Simulation summary

crystal & symmetry & functional & bulk modulus B$_{0}$ [GPa] & experimental value \\
\hline
alpha-aluminum & - & GGA-PBEsol & 83 & bulk modulus 70 GPa (typical value) \\
WMoC & R3m & r²SCAN & 316 & - \\